Within DFT-r2SCAN, MgCd$_4$STe$_4$ in P1, triclinic is found to have an atomic volume of 32.6 Å^3/atom.